Compound, System, Theory, CBM depth below vacuum [eV]
arsenic tritelluride, two-dimensional crystal, RPBE+D3, 4.11
tin(IV) sulfide, two-dimensional crystal, MS2, 5.00